DFT results

With r2SCAN meta-GGA, we obtain for Cu4Ni7Si (Pmmm, #47) (remark: the magnetic order is undecided) a largest atomic moment of 0.37 μB, a magnetisation of 0.18 T, a size of the spin polarisation at Fermi level of 39 % and a lead of parallel spins over the best other order of 1 meV per magnetic atom.